Task: estimate the rev-vdW-DF2 on r²SCAN+rVV10 geometries result for one NO molecule in BPSG oxide with atomic ratios B/Si = 3/14 and P/Si = 2/14 (simulation cell Si$_{28}$B$_{6}$P$_{4}$O$_{75}$) (remark: not checked against measurements; the glass is a bond-switching model; the search can miss sites where the gas takes an electron or reacts).
Answer: solution energy E$_{sol}$ at the lowest-energy site (gas-phase reference, negative = bound, median over 5 simulation cells) -0.30 eV

Q: What does B3LYP-D4/C-PCM with no outer waters give for the [Ce(C$_{2}$H$_{3}$O$_{2}$)(H$_{2}$O)$_{7}$]2+ cation in aqueous media (tricapped trigonal prismatic, doublet, ligand bound by 2 carboxyl O; ligand, in any protonation state: acetate)?
A: The d$_{min}$(Ce–O_carboxyl) is 2.533 Å, the longest bonded Ce–O(carboxy) distance is 2.566 Å, the distance from Ce to the nearest coordinated water oxygen is 2.593 Å and the max. cerium–water bond length r(Ce–O$_{w}$) is 2.650 Å.

Q: What does r²SCAN on r²SCAN+rVV10 geometries give for a Cl atom (bonded to Al, and to Ru of the surface; one of 2 alike) of intact adsorbed AlCl3 on clean RuAl(110) surface (surface coverage 1.00 nm⁻²) (remark: at best metastable, as a reacted form is lower)?
A: The Bader charge on Cl in the ground state is -0.72 e, the Bader atomic charge q(Cl) in the core-hole final state, hole charge counted is -0.09 e and the number of electrons gained by the adsorbate on core-hole formation from Bader analysis, which overestimates the charge transfer is 0.52.

Q: What does LAK on r²SCAN geometries give for a Zn atom (bonded to 5 O; 2.61 Å from the defect) at interstitial H (charge -1; as a hydroxyl; nearest metals In at 2.5 Å, In at 2.6 Å, Zn at 2.6 Å, Zn at 2.8 Å and In at 2.9 Å) in amorphous In-Ga-Zn-O (In:Ga:Zn = 1:1:2) (remark: such values missed their lab check; a learned potential made the glass; metals trap two of the electrons, and in HSE06 such forms are almost never as stable as charge +1)?
A: The ⁶⁷Zn C_Q is 15.2 MHz.

Q: What does transition-state theory on rev-vdW-DF2//r²SCAN+rVV10 give for the reaction O-H* + Ru(cymene)(chd) → O-Ru(cymene)(chd·H)* (Ru(cymene)(chd) = (1,3-cyclohexadiene)(p-cymene)ruthenium) on amorphous HfO2 with 6.7 OH per nm² (1.19 nm² cell, gas at 10 Pa) (remark: this method missed its lab check on sticking probabilities; a lower path may exist; one patch of a glass that a learned potential made)?
A: The activation energy of the reaction from the adsorbed state, from the local Arrhenius slope at 250 °C is 0.99 eV, the base-10 logarithm of the unimolecular rate constant from the adsorbed state in s⁻¹ at 250 °C is 2.4, the lg(k$_{rev}$/s⁻¹), T = 250 °C is 8.1 and the log10(r$_{fwd}$ / s⁻¹) per site at 250 °C, reverse reaction neglected is -1.9.

Q: What does harmonic transition-state theory on r²SCAN+rVV10//rev-vdW-DF2 give for the reaction WO2* → WO* + O* on Si-terminated tetragonal WSi2(112) (remark: the same calculation in rev-vdW-DF2 missed its lab check on barriers)?
A: The log10 of the reactive sticking coefficient at 300 °C is 0.0.

Task: estimate the r²SCAN + T-matrix and Boltzmann transport result for In substituting for Zn in wurtzite zinc oxide (defect charge +1, concentration 1e20 cm⁻³, carrier-phonon scattering not included) (remark: this method missed its lab check on dopants that give free carriers; the defect's scattering is probably a little low; the longest shear waves are probably too slow).
Answer: mean defect-induced phonon scattering rate at 0.5 THz 0.024 ns⁻¹ and mean defect-induced phonon scattering rate at 1 THz 0.42 ns⁻¹

Q: What does LC-ωPBE-D3(BJ)/SMD//B3LYP-D4 give for Ge–H oxidation in GeH(SiH$_{3}$)F–H (SiGe model cluster) by HO$_{2}$⁻(aq) (microsolvated by 3 additional H2O, c(etchant) = 1 mol/L, oxidation in multiple steps) (remark: this method missed its lab check; no saddle was found, so a constrained structure stands in for it)?
A: The ΔG of TS1 for Ge-O bond formation at 25 °C with respect to the separate reactants is 17.1 kJ mol⁻¹.

Task: estimate the rev-vdW-DF2//r²SCAN+rVV10 result for MoOCl4 adsorbed on bare (010) surface plane of NiSi (Pnma indexing, shortest cell edge along b) (1.13 nm² supercell) (remark: not checked against measurements; the slab has a lower form).
Answer: adsorption energy of the intact molecule, negative when bound -3.64 eV

Task: estimate the DFT (r2SCAN) result for a Ga atom (neighbours O at 1.82, 1.83 and 1.83 Å; nearest metal Ga at 2.61 Å; 4.83 Å from the defect) with the most spin in its sphere at an O vacancy holding one H (charge 0; as H on metal; the missing O was bonded to 3 Ga; nearest metals Ga at 1.7 Å, Ga at 1.8 Å, Ga at 2.4 Å, Ga at 3.0 Å and Ga at 3.2 Å) in amorphous Ga2O3 (remark: not checked against measurements; a learned potential made the glass; this method's Ga and In couplings were 30 to 70% too small in two measured radicals; the isotropic part lacks core polarization; this form is never the stable one in HSE06).
Answer: isotropic hyperfine parameter for ⁶⁹Ga 1107 MHz, smallest-magnitude principal value of the ⁶⁹Ga hyperfine tensor 1044 MHz, principal value of A(⁶⁹Ga) with the second-largest magnitude 1044 MHz and largest-magnitude ⁶⁹Ga A-tensor principal component 1234 MHz

Q: What does ωB97M-V//ωB97X-D3(BJ) give for XeF$_{4}$⁺ → F⁺ + XeF$_{3}$ in the gas phase (remark: not checked against measurements)?
A: The ΔE$_{diss}$(0 K) is 7.11 eV.

Q: What does PBE0-D3(BJ)//ωB97X-D3(BJ) give for the gas-phase dissociative electron attachment e⁻ + InMe(NH3) → In(NH3)⁻ (as loosely held pieces) + CH3 (remark: not checked against measurements)?
A: The reaction threshold energy from thermochemistry at 0 K is 1.94 eV.

Q: What does PBE0-D3(BJ)//ωB97X-D3(BJ) give for the gas-phase dissociative ionization e⁻ + IrMeF3 → IrMeF2 + F⁺ + 2 e⁻ (remark: not checked against measurements; a ground state's spin is unsure)?
A: The reaction threshold energy from thermochemistry at 0 K is 20.20 eV.

Task: estimate the r²SCAN+rVV10//rev-vdW-DF2 result for cyclo[CH2CH2CHCHCH] adsorbed on Al-terminated Al3Ta(110) (remark: the same calculation in rev-vdW-DF2 missed its lab check).
Answer: ΔE$_{f}$ [CH$_{4}$(g)/H$_{2}$(g) reference] 5.01 eV

Q: What does HSE06 (partly with r²SCAN force constants) + T-matrix and Boltzmann transport give for interstitial C in wurtzite AlN in P63mc (charge -2, no free-carrier scattering, 1e20 defects/cm³, averaged over directions) (remark: the same calculation in r2SCAN missed its lab check on dopants that give free carriers; the defect's scattering is probably a little low; from a small supercell, whose images affect the defect strongly)?
A: The lattice thermal conductivity at 300 K with defect scattering from force-constant changes only (defect mass neglected) is 145 W/m·K.

Task: estimate the DFT (r2SCAN) result for interstitial H in amorphous InGaZnO4 (cooled at 3 K/ps) (charge -1, with H bonded to Zn at 1.65 Å, In at 1.95 Å, and 2.47 Å from the nearest O) (remark: a learned potential made the glass; this method's wavenumbers just missed their lab check).
Answer: highest-frequency H vibrational mode (harmonic) 1570 cm⁻¹ and Bader charge of H -0.45 e